DFT results

[PBE] SnInCu2Au2 (space group #107), (100) facet, 4.0 Å film: density of states within about 0.2 eV of the Fermi energy = 0.452 states/eV per atom
[PBEsol] TaTiSi4, film, in (110) orientation,, about 8 Å thick (on the ordered crystal's own axes): density of states within about 0.2 eV of the Fermi energy = 0.544 states/eV per atom
[PBEsol+D3(BJ)] SnAgAu2 (space group #187): density of states within about 0.2 eV of the Fermi energy = 0.477 states/eV per atom
[PBEsol] nickel germanide (space group #59), (010) facet, 8.4 Å film: density of states within about 0.2 eV of the Fermi energy = 0.364 states/eV per atom
[PBEsol] CrB, (001) film, about 7 Å thick, with Fe for the outermost Cr: density of states within about 0.2 eV of the Fermi energy = 0.689 states/eV per atom, spin polarisation near the Fermi level = -34.14 %, maximum atom-resolved spin moment = 1.982 μ_B
[PBEsol] TaNbTc2, (110) film, about 9 Å thick, with Ti for the outermost Ta: density of states within about 0.2 eV of the Fermi energy = 0.870 states/eV per atom
[PBEsol] TlNi2S2 (space group #139), (100) facet, 7.4 Å film: density of states within about 0.2 eV of the Fermi energy = 0.975 states/eV per atom
[PBEsol] MoNbSi4 (space group #65), (100) facet, 9.2 Å film: density of states within about 0.2 eV of the Fermi energy = 0.613 states/eV per atom
[r2SCAN] ThRhGa (space group P-62m), (10-10) surface, 12.3 Å film: density of states within about 0.2 eV of the Fermi energy = 0.648 states/eV per atom
[revPBE] hexagonal niobium disilicide, (0001) facet, 13.1 Å film: density of states within about 0.2 eV of the Fermi energy = 0.649 states/eV per atom
[PBEsol] Mo2WSi6 (space group #71), (001) facet, 4.8 Å film: density of states within about 0.2 eV of the Fermi energy = 0.813 states/eV per atom
[PBE+D3(BJ)] SnZrSSe3 (space group #8): density of states within about 0.2 eV of the Fermi energy = 0.217 states/eV per atom
[PBE+D3(BJ)] zirconium diselenide (space group #194), ultrathin sheet, 5 layers (remark: doubtful): density of states within about 0.2 eV of the Fermi energy = 0.185 states/eV per atom
[BLYP] Rh3W (space group #194), (0001) facet, 4.3 Å film: density of states within about 0.2 eV of the Fermi energy = 1.313 states/eV per atom
[PBEsol] TaWTiC3 (space group #156), (11-20) facet, 7.7 Å film: density of states within about 0.2 eV of the Fermi energy = 0.500 states/eV per atom
[PBE] Heusler ZnCo2Ge, (110) facet, 8.0 Å film: density of states within about 0.2 eV of the Fermi energy = 0.800 states/eV per atom